Relaxed structures from a DFT study of an ordered monolayer of the phosphonic acid C12H11O3P (R-PO(OH)2 → RPO3H* + ½ H2, R = biphenyl-4-yl) on bare RuAl(110)

They can include metastable forms, forms that only their symmetry keeps from distorting, and reference structures, such as a clean host or a free molecule. Many lattices were held, and may come from another functional. Learned potentials proposed many of the starting structures, and made any amorphous part.

A slab (16 Al, 24 C, 20 H, 6 O, 2 P and 16 Ru atoms), relaxed in rev-vdW-DF2 with the first 16 atoms held:
84
Lattice="5.9535 0 0 0 8.4196 0 0 0 36" pbc="T T F"
Al 1.488 0 1
Al 4.465 0 1
Ru 0 2.105 1
Ru 2.977 2.105 1
Al 1.488 4.21 1
Al 4.465 4.21 1
Ru 0 6.315 1
Ru 2.977 6.315 1
Ru 0 0 3.105
Ru 2.977 0 3.105
Al 1.488 2.105 3.105
Al 4.465 2.105 3.105
Ru 0 4.21 3.105
Ru 2.977 4.21 3.105
Al 1.488 6.315 3.105
Al 4.465 6.315 3.105
Al 4.459 0.008 5.205
Ru 0.019 2.105 5.226
Ru 2.956 2.102 5.219
Al 1.494 4.218 5.205
Al 4.456 4.199 5.213
Ru 2.997 6.311 5.219
Ru 5.934 6.316 5.226
Al 1.499 8.409 5.212
Ru 5.941 0.004 7.306
Al 4.455 2.145 7.258
Ru 0.013 4.214 7.307
Al 1.498 6.355 7.258
Ru 3.021 0.002 7.354
Al 1.499 2.065 7.409
Ru 2.933 4.212 7.353
Al 4.455 6.275 7.41
O 1.374 2.129 9.473
O 4.58 6.339 9.478
O 3.221 0.006 9.552
O 5.839 0.134 9.618
O 2.734 4.215 9.551
O 0.116 4.343 9.622
H 0.701 1.392 9.757
H 5.254 5.603 9.761
P 1.418 3.646 10.04
P 4.538 7.857 10.041
H 3.422 2.523 11.747
C 1.452 3.423 11.816
H 2.538 6.744 11.758
C 4.509 7.641 11.818
H 0.522 0.051 12.195
H 5.439 4.249 12.202
C 2.573 2.791 12.383
C 3.39 7.011 12.39
C 0.368 3.767 12.636
C 5.596 7.988 12.632
C 2.596 2.494 13.741
C 3.372 6.715 13.749
C 0.397 3.464 13.997
C 5.572 7.686 13.994
H 3.484 2.011 14.16
H 2.487 6.233 14.172
C 1.503 2.81 14.574
H 5.481 3.71 14.611
C 4.47 7.03 14.576
H 0.491 7.934 14.604
H 2.869 0.766 15.771
H 3.114 4.981 15.769
C 1.511 2.445 16.01
C 4.472 6.659 16.01
C 2.283 1.362 16.475
C 3.704 5.572 16.474
H 0.152 4.024 16.63
H 5.834 8.236 16.632
C 0.742 3.16 16.948
C 5.246 7.369 16.947
C 2.291 1.011 17.825
C 3.707 5.211 17.821
H 3.107 4.359 18.148
H 2.895 0.163 18.155
C 0.743 2.803 18.295
C 5.255 7.003 18.293
C 1.52 1.731 18.742
C 4.483 5.926 18.737
H 0.141 3.38 19.001
H 5.862 7.575 18.998
H 1.526 1.459 19.8
H 4.485 5.645 19.793

A slab (16 Al, 24 C, 20 H, 6 O, 2 P and 16 Ru atoms), relaxed in rev-vdW-DF2 with the first 16 atoms held:
84
Lattice="5.9535 0 0 0 8.4196 0 0 0 36" pbc="T T F"
Al 1.488 0 1
Al 4.465 0 1
Ru 0 2.105 1
Ru 2.977 2.105 1
Al 1.488 4.21 1
Al 4.465 4.21 1
Ru 0 6.315 1
Ru 2.977 6.315 1
Ru 0 0 3.105
Ru 2.977 0 3.105
Al 1.488 2.105 3.105
Al 4.465 2.105 3.105
Ru 0 4.21 3.105
Ru 2.977 4.21 3.105
Al 1.488 6.315 3.105
Al 4.465 6.315 3.105
Al 4.444 4.2 5.135
Al 1.468 8.41 5.135
Ru 2.979 2.086 5.246
Al 1.513 4.2 5.172
Ru 0.002 6.295 5.247
Al 4.489 8.41 5.171
Ru 0 2.11 5.268
Ru 2.976 6.319 5.267
Ru 0.063 0.007 7.235
Ru 2.927 0.046 7.169
Ru 3.037 4.218 7.24
Ru 5.902 4.256 7.168
Al 4.451 2.074 7.507
Al 1.493 2.193 7.494
Al 1.466 6.284 7.504
Al 4.462 6.404 7.497
O 4.647 2.106 9.426
O 1.615 6.281 9.437
O 1.278 2.243 9.523
O 4.211 6.468 9.52
O 0.147 0.039 9.812
O 3.093 4.248 9.775
H 2.304 3.628 9.866
H 5.292 7.869 9.867
P 5.936 1.611 10.07
P 2.925 5.82 10.059
H 4.319 3.414 11.568
C 5.834 1.901 11.832
C 2.86 6.095 11.828
H 4.845 6.956 11.946
H 0.861 5.279 12.059
C 4.951 2.891 12.289
H 1.374 0.436 12.419
C 3.933 6.706 12.493
C 1.71 5.756 12.56
C 0.686 1.219 12.757
C 4.891 3.209 13.641
C 1.627 6.053 13.918
C 3.844 7 13.851
H 4.221 4.013 13.957
C 0.603 1.527 14.114
H 4.7 7.473 14.339
H 0.707 5.805 14.454
C 5.692 2.539 14.585
C 2.685 6.7 14.592
H 1.216 0.959 14.818
H 4.06 0.246 15.901
H 3.679 3.851 15.915
C 5.635 2.905 16.021
C 2.581 7.076 16.021
H 1.621 2.061 16.525
H 1.063 5.602 16.527
C 4.532 3.604 16.552
C 3.378 8.111 16.551
C 0.738 2.585 16.896
C 1.684 6.424 16.89
C 3.297 0.049 17.896
C 4.493 3.98 17.894
C 0.69 2.944 18.243
C 1.593 6.794 18.232
H 3.93 0.856 18.275
H 3.63 4.536 18.27
C 5.548 3.648 18.749
C 2.402 7.811 18.744
H 1.525 2.68 18.897
H 0.887 6.271 18.882
H 5.517 3.938 19.802
H 2.332 8.091 19.797

A slab (16 Al, 24 C, 20 H, 6 O, 2 P and 16 Ru atoms), relaxed in rev-vdW-DF2 with the first 16 atoms held:
84
Lattice="5.9535 0 0 0 8.4196 0 0 0 36" pbc="T T F"
Al 1.488 0 1
Al 4.465 0 1
Ru 0 2.105 1
Ru 2.977 2.105 1
Al 1.488 4.21 1
Al 4.465 4.21 1
Ru 0 6.315 1
Ru 2.977 6.315 1
Ru 0 0 3.105
Ru 2.977 0 3.105
Al 1.488 2.105 3.105
Al 4.465 2.105 3.105
Ru 0 4.21 3.105
Ru 2.977 4.21 3.105
Al 1.488 6.315 3.105
Al 4.465 6.315 3.105
Al 1.49 8.415 5.145
Ru 3.018 2.111 5.214
Ru 5.917 2.103 5.217
Al 1.483 4.197 5.198
Al 4.476 4.216 5.228
Ru 5.951 6.294 5.245
Al 4.454 8.396 5.154
Ru 2.975 6.296 5.274
Ru 2.96 0.063 7.204
Ru 5.937 0.086 7.184
Al 1.516 2.108 7.228
Ru 0.035 4.154 7.342
Ru 2.971 4.176 7.297
Al 1.437 6.336 7.38
Al 4.513 6.306 7.434
Al 4.409 2.106 7.697
O 1.724 6.78 9.212
O 4.294 6.505 9.333
H 1.219 0.898 9.568
O 4.567 1.971 9.608
O 0.384 3.784 9.627
O 2.767 4.534 9.732
H 1.752 4.2 9.761
P 2.932 6.116 9.913
P 5.819 2.494 10.312
O 1.007 1.38 10.416
C 2.842 6.588 11.631
H 4.79 7.529 11.663
H 3.526 3.534 11.751
H 0.828 5.805 11.865
C 5.555 2.857 12.044
C 3.881 7.311 12.231
C 1.65 6.355 12.337
C 4.343 3.422 12.467
H 1.596 2.253 12.646
C 0.66 2.723 12.958
C 3.728 7.788 13.532
C 1.503 6.843 13.632
C 4.199 3.865 13.781
H 4.523 8.391 13.981
H 3.263 4.342 14.087
H 0.573 6.654 14.175
C 0.511 3.181 14.263
C 2.54 7.566 14.251
C 5.262 3.766 14.696
H 1.332 3.057 14.973
H 0.38 0.443 15.254
C 2.374 8.113 15.617
C 1.183 0.34 15.988
C 5.132 4.274 16.079
H 1.133 5.211 16.098
H 4.327 7.478 16.312
H 3.161 3.437 16.403
C 3.407 8.013 16.566
C 0.224 5.006 16.671
C 3.968 4.039 16.831
C 1.035 0.899 17.257
H 0.111 1.427 17.511
C 3.253 0.137 17.841
C 0.102 5.503 17.969
C 3.853 4.521 18.134
C 2.072 0.799 18.189
H 0.916 6.095 18.396
H 4.061 0.037 18.57
H 2.946 4.314 18.707
C 4.894 5.26 18.706
H 1.959 1.237 19.184
H 4.799 5.645 19.723

A slab (16 Al, 24 C, 20 H, 6 O, 2 P and 16 Ru atoms), relaxed in rev-vdW-DF2 with the first 16 atoms held:
84
Lattice="2.9768 8.4196 0 -5.9535 0 0 0 0 36" pbc="T T F"
Al -4.465 0 1
Al -1.488 0 1
Ru -2.977 2.105 1
Ru 0 2.105 1
Al -1.488 4.21 1
Al 1.488 4.21 1
Ru -2.977 6.315 1
Ru 0 6.315 1
Ru -2.977 0 3.105
Ru 0 0 3.105
Al -4.465 2.105 3.105
Al -1.488 2.105 3.105
Ru -2.977 4.21 3.105
Ru 0 4.21 3.105
Al -1.488 6.315 3.105
Al 1.488 6.315 3.105
Al -4.486 0 5.238
Ru -2.999 2.091 5.227
Ru 0.023 2.105 5.236
Al -4.448 4.216 5.193
Al -1.508 4.196 5.181
Ru -2.957 6.315 5.212
Ru -0.021 6.326 5.219
Al 1.501 8.417 5.2
Ru -0.024 4.201 7.212
Ru -2.973 0.004 7.305
Al -1.492 2.086 7.268
Ru -2.954 4.214 7.343
Al 1.506 6.296 7.259
Al -1.47 6.317 7.44
Ru 2.946 8.365 7.379
Al -4.473 2.131 7.461
O -0.848 5.874 9.314
O -4.606 2.084 9.361
O -2.857 4.291 9.523
O -2.897 8.265 9.642
H -0.375 7.394 9.744
O -0.292 8.401 9.662
P -4.688 0.7 10.041
H 0.105 3.277 9.957
P -1.591 4.8 10.182
O -0.547 3.676 10.603
H -2.542 1.758 11.577
C -4.585 1.057 11.787
H -4.015 4.765 11.818
C -1.975 5.476 11.797
H 0.014 6.302 12.073
H -0.656 0.482 12.276
C -3.393 1.636 12.254
C -3.236 5.288 12.379
C -0.969 6.13 12.524
C 0.264 0.95 12.639
C -3.316 2.108 13.559
C -3.473 5.723 13.685
C -1.218 6.573 13.816
C 0.346 1.441 13.941
H -2.403 2.607 13.894
H 1.511 5.52 14.15
C -4.427 2.035 14.419
C -2.467 6.364 14.428
H -0.448 7.133 14.352
H -0.509 1.338 14.612
H 1.237 7.515 15.452
H -0.377 3.481 15.737
C -4.348 2.607 15.78
C -2.698 6.834 15.812
H -2.343 1.884 16.15
C 2.032 7.406 16.194
C 0.532 3.332 16.327
C -3.179 2.466 16.547
H -0.723 6.287 16.506
C -1.677 6.747 16.774
C 1.835 7.885 17.49
C 0.633 3.902 17.597
C -3.081 3.03 17.818
H 0.88 8.345 17.756
H -0.206 4.475 17.999
C -1.875 7.217 18.072
C -4.151 3.756 18.347
H -2.163 2.898 18.397
C -3.095 7.792 18.435
H -1.07 7.131 18.807
H -4.071 4.212 19.336
H 2.708 8.171 19.448

A slab (16 Al, 24 C, 20 H, 6 O, 2 P and 16 Ru atoms), relaxed in rev-vdW-DF2 with the first 16 atoms held:
84
Lattice="5.9535 0 0 0 8.4196 0 0 0 36" pbc="T T F"
Al 1.488 0 1
Al 4.465 0 1
Ru 0 2.105 1
Ru 2.977 2.105 1
Al 1.488 4.21 1
Al 4.465 4.21 1
Ru 0 6.315 1
Ru 2.977 6.315 1
Ru 0 0 3.105
Ru 2.977 0 3.105
Al 1.488 2.105 3.105
Al 4.465 2.105 3.105
Ru 0 4.21 3.105
Ru 2.977 4.21 3.105
Al 1.488 6.315 3.105
Al 4.465 6.315 3.105
Al 4.463 4.205 5.146
Al 1.476 0.007 5.227
Ru 0.008 2.089 5.245
Al 1.5 4.194 5.161
Ru 0.033 6.317 5.215
Ru 2.939 6.325 5.212
Al 4.472 8.412 5.198
Ru 2.971 2.087 5.275
Ru 0.011 4.269 7.188
Ru 3.005 4.254 7.208
Al 4.444 6.319 7.219
Ru 2.982 8.39 7.297
Ru 5.925 8.375 7.341
Al 4.513 2.109 7.368
Al 1.435 2.1 7.491
Al 1.534 6.308 7.609
O 4.19 2.573 9.172
O 1.653 2.249 9.441
O 1.381 6.145 9.505
H 4.686 5.248 9.603
O 5.645 8.065 9.645
O 3.201 0.281 9.687
H 4.208 8.394 9.749
P 3.048 1.864 9.935
P 0.212 6.756 10.276
O 4.96 5.707 10.447
H 5.343 2.954 11.185
C 3.356 2.227 11.659
H 2.637 6.144 11.783
C 4.614 2.769 11.978
C 0.666 7.017 11.985
H 1.449 1.558 12.453
C 1.913 6.596 12.467
H 4.724 7.945 12.5
C 2.431 1.981 12.686
C 5.7 7.608 12.864
C 4.932 3.063 13.298
H 5.923 3.465 13.52
C 2.227 6.765 13.814
C 2.76 2.282 14.007
H 3.215 6.453 14.161
C 0.062 7.757 14.211
C 4.018 2.827 14.34
C 1.311 7.34 14.716
H 2.018 2.107 14.792
H 5.267 8.189 14.881
H 5.774 4.73 15.226
C 4.398 3.127 15.74
C 5.348 4.127 16.033
H 3.191 5.97 16.173
C 1.644 7.5 16.151
H 0.186 0.653 16.53
H 3.124 1.606 16.621
C 3.847 2.403 16.813
C 2.654 6.724 16.754
C 0.957 0.008 16.959
C 5.742 4.38 17.347
H 0.528 5.16 17.547
C 4.234 2.664 18.128
C 2.963 6.869 18.105
C 1.258 0.142 18.314
C 5.187 3.648 18.4
H 3.749 6.248 18.542
H 0.707 0.874 18.911
H 3.793 2.081 18.94
C 2.262 7.784 18.895
H 5.497 3.848 19.429
H 2.498 7.889 19.957

A slab (20 Al, 24 C, 20 H, 6 O, 2 P and 20 Ru atoms), relaxed in rev-vdW-DF2 with the first 20 atoms held:
92
Lattice="2.9768 8.4196 0 -5.9535 4.2098 0 0 0 36" pbc="T T F"
Ru -2.977 2.105 1
Ru 0 2.105 1
Al -4.465 4.21 1
Al -1.488 4.21 1
Al 1.488 4.21 1
Ru -2.977 6.315 1
Ru 0 6.315 1
Al -1.488 8.42 1
Al 1.488 8.42 1
Ru -2.977 10.524 1
Ru 0 0 3.105
Al -1.488 2.105 3.105
Ru -2.977 4.21 3.105
Ru 0 4.21 3.105
Al -4.465 6.315 3.105
Al -1.488 6.315 3.105
Al 1.488 6.315 3.105
Ru -2.977 8.42 3.105
Ru 0 8.42 3.105
Al -1.488 10.524 3.105
Al -1.468 8.434 5.136
Ru -2.997 2.129 5.22
Ru -0.002 2.103 5.198
Al -4.474 4.218 5.22
Al -1.46 4.206 5.228
Al 1.454 4.201 5.191
Ru -2.955 6.331 5.227
Ru -0.001 6.313 5.227
Al 1.492 8.423 5.173
Ru -2.975 10.512 5.286
Ru -2.924 8.39 7.2
Ru -0.051 8.433 7.213
Al -1.506 2.113 7.293
Ru -2.942 4.174 7.288
Al -4.478 6.254 7.282
Ru 2.893 8.466 7.3
Ru 0.066 4.124 7.404
Al -1.457 6.276 7.379
Al 1.435 6.278 7.368
Al -1.462 10.584 7.505
O -2.179 5.666 9.089
O 1.901 7.012 9.079
O -1.733 10.225 9.392
O -0.01 4.423 9.667
H -0.07 0.86 10.027
H -2.784 3.274 10.127
H -0.706 7.703 10.115
P -3.056 10.6 10.099
P -1.365 4.934 10.193
H 1.359 4.825 10.343
O -2.247 3.756 10.806
O -3.718 9.35 10.784
C -5.685 4.75 11.02
C -0.713 7.39 11.166
C -2.686 11.806 11.356
C -1.082 6.082 11.524
H 0.6 2.548 11.664
H -0.114 9.33 11.845
C -5.288 5.705 11.948
C -0.377 8.313 12.149
C -2.245 11.421 12.629
H -4.087 7.945 12.813
C -1.122 5.722 12.878
H -2.207 10.362 12.899
H -1.42 4.71 13.164
C -4.853 5.336 13.236
H -1.701 1.687 13.294
C -0.409 7.968 13.514
C -4.82 3.963 13.551
C -0.79 6.657 13.855
C -4.208 7.687 13.867
C -4.525 6.368 14.247
C -2.181 1.62 14.273
H -4.459 3.631 14.526
H -3.809 9.705 14.505
C -0.08 8.974 14.551
C -4.031 8.684 14.825
H -0.813 6.353 14.905
H -1.185 3.383 15.016
C -1.891 2.58 15.242
C -4.604 6.078 15.622
C -0.658 8.908 15.832
H -4.876 5.074 15.952
H -1.367 8.111 16.065
C -4.136 8.385 16.186
C -2.48 2.507 16.506
C -4.405 7.072 16.58
C -0.377 9.876 16.796
H -4 9.17 16.933
H -2.253 3.263 17.262
H -4.492 6.824 17.64
H -0.849 9.81 17.779

A slab (20 Al, 24 C, 20 H, 6 O, 2 P and 20 Ru atoms), relaxed in rev-vdW-DF2 with the first 20 atoms held:
92
Lattice="2.9768 8.4196 0 -5.9535 4.2098 0 0 0 36" pbc="T T F"
Ru -2.977 2.105 1
Ru 0 2.105 1
Al -4.465 4.21 1
Al -1.488 4.21 1
Al 1.488 4.21 1
Ru -2.977 6.315 1
Ru 0 6.315 1
Al -1.488 8.42 1
Al 1.488 8.42 1
Ru -2.977 10.524 1
Ru 0 0 3.105
Al -1.488 2.105 3.105
Ru -2.977 4.21 3.105
Ru 0 4.21 3.105
Al -4.465 6.315 3.105
Al -1.488 6.315 3.105
Al 1.488 6.315 3.105
Ru -2.977 8.42 3.105
Ru 0 8.42 3.105
Al -1.488 10.524 3.105
Ru -0.003 2.113 5.206
Al -4.461 4.22 5.234
Al -1.492 4.204 5.244
Ru -2.977 6.303 5.2
Ru 0.019 6.294 5.197
Al -4.458 8.405 5.237
Al -1.495 8.411 5.162
Al 1.489 8.42 5.152
Ru -0.026 10.535 5.216
Ru -2.967 10.528 5.287
Al -1.44 6.285 7.237
Ru 0.007 8.45 7.203
Ru -0.098 0.086 7.274
Al -1.537 2.155 7.271
Al 1.452 6.246 7.344
Al -4.452 6.317 7.307
Ru -2.872 8.354 7.296
Ru -2.967 4.246 7.418
Ru 0.008 4.162 7.398
Al -1.482 10.603 7.469
O 1.731 6.851 9.113
O -1.971 9.934 9.223
O -2.703 4.378 9.547
O -0.109 4.201 9.631
H -4.993 4.543 9.961
H -0.643 7.016 10.098
P -3.215 10.347 10.057
H 1.192 4.581 10.288
P -1.456 4.243 10.394
O -3.875 9.103 10.74
C -5.245 4.327 11.005
C -0.925 6.852 11.143
H -0.812 2.3 11.235
O -1.597 2.894 11.26
C -2.803 11.496 11.358
C -1.379 5.593 11.573
H -4.519 6.226 11.691
H -0.457 8.877 11.674
C -5.009 5.29 11.983
C -0.807 7.908 12.043
C -3.089 11.225 12.702
C -1.76 5.431 12.912
H 0.706 3.557 12.974
H -3.503 10.254 12.985
H -2.133 4.464 13.257
C -5.329 5.046 13.337
H 0.684 9.781 13.298
C -1.136 7.741 13.403
C -2.874 12.202 13.671
C -1.639 6.489 13.808
C 0.774 3.253 14.021
C 0.07 9.8 14.201
C -5.174 6.098 14.367
C -0.926 8.824 14.391
H 0.779 5.295 14.707
H -3.153 11.982 14.703
H -1.902 6.322 14.856
H -1.861 3.08 15.018
C 0.81 4.243 15.002
C -2.666 2.356 15.168
C -1.689 8.882 15.572
C -5.08 5.766 15.732
H -2.49 8.159 15.734
H -5.031 4.718 16.031
C -0.448 10.811 16.34
C 0.862 3.896 16.354
C -1.458 9.866 16.532
C -5.044 6.756 16.713
H -3.221 3.149 17.102
H 0.879 4.673 17.122
H -2.068 9.887 17.439
H -4.982 6.47 17.766

A slab (20 Al, 24 C, 20 H, 6 O, 2 P and 20 Ru atoms), relaxed in rev-vdW-DF2 with the first 20 atoms held:
92
Lattice="2.9768 8.4196 0 -5.9535 4.2098 0 0 0 36" pbc="T T F"
Ru -2.977 2.105 1
Ru 0 2.105 1
Al -4.465 4.21 1
Al -1.488 4.21 1
Al 1.488 4.21 1
Ru -2.977 6.315 1
Ru 0 6.315 1
Al -1.488 8.42 1
Al 1.488 8.42 1
Ru -2.977 10.524 1
Ru 0 0 3.105
Al -1.488 2.105 3.105
Ru -2.977 4.21 3.105
Ru 0 4.21 3.105
Al -4.465 6.315 3.105
Al -1.488 6.315 3.105
Al 1.488 6.315 3.105
Ru -2.977 8.42 3.105
Ru 0 8.42 3.105
Al -1.488 10.524 3.105
Al 1.497 8.417 5.143
Ru 0.003 2.11 5.201
Al -4.451 4.214 5.203
Al -1.5 4.206 5.234
Al 1.482 4.204 5.205
Ru -2.963 6.3 5.218
Al -1.501 8.419 5.16
Ru -2.971 10.53 5.248
Ru -0.015 10.523 5.212
Ru -0.005 6.316 5.275
Ru -0.059 0.104 7.239
Ru 0.023 8.422 7.2
Al -1.523 2.16 7.282
Ru -0.003 4.162 7.326
Al -4.466 6.333 7.332
Ru -2.921 8.326 7.26
Ru -3.043 4.219 7.38
Al -1.483 6.262 7.442
Al 1.565 6.277 7.374
Al -1.515 10.523 7.369
O -0.757 5.538 9.144
O -1.567 10.268 9.228
O 1.489 6.713 9.328
O -3.059 3.926 9.61
H -3.636 8.266 9.89
P 0.287 6.128 10.102
P -4.094 2.979 10.183
H -3.243 11.775 10.19
O -2.444 12.146 10.673
H -1.413 2.102 10.857
O -0.47 7.259 10.919
C -4.082 8.215 10.892
C 0.867 4.914 11.268
H 0.086 8.001 11.257
H -2.835 6.583 11.485
C -2.089 1.757 11.648
C -0.465 10.558 11.634
C -3.631 7.261 11.796
H -0.562 0.597 12.604
H -3.068 4.751 12.609
C 0.325 4.852 12.56
C 1.37 9.332 12.651
C -1.312 10.102 12.655
H -2.366 10.394 12.663
H -0.46 5.549 12.861
C -4.15 7.206 13.104
C 0.793 3.905 13.464
C -3.087 5.004 13.672
C 0.523 8.853 13.674
C -0.822 9.272 13.662
C -3.629 6.232 14.088
H -2.181 3.138 14.251
H 0.351 3.868 14.462
H -1.503 8.951 14.454
C -2.591 4.088 14.6
H -5.829 4.372 14.569
C 1.033 7.927 14.711
C 2.4 7.894 15.048
H -0.896 7.013 15.118
C 0.166 7.039 15.376
C -3.655 6.513 15.469
H -4.039 7.476 15.816
C -2.63 4.377 15.966
C -3.074 11.216 16.011
C 0.645 6.162 16.347
H -2.01 11.217 16.255
C -3.165 5.595 16.396
H -2.246 3.656 16.692
C 2.004 6.139 16.668
H -0.052 5.484 16.846
H -3.573 9.663 17.432
H -3.191 5.837 17.462
